Q: What does HSE06 on r2SCAN geometries give for tetragonal SnO2 (P42/mnm) with 3.12% of the O atoms replaced by I (1.7×10²¹ cm⁻³) (periodic charge-neutral dopants, lattice of the undoped crystal from r2SCAN, site point group m, no spin-orbit coupling) (remark: not checked against measurements; the host is distorted throughout the cell; another form is close in energy, and other methods may prefer it)?
A: The calculated VBM-referenced mean energy of the in-gap impurity band (IB) is 0.62 eV, the calculated lower edge of the in-gap impurity band relative to the VBM is 0.51 eV, the calculated high-energy edge of the impurity band in the forbidden gap, measured from the top of the valence band is 0.77 eV, the occupied fraction of the impurity-derived gap states is 100 %, the weight of the in-gap impurity states on the I site is 33 % and the degree of localisation of the in-gap impurity band on the atoms neighbouring I is 5 %.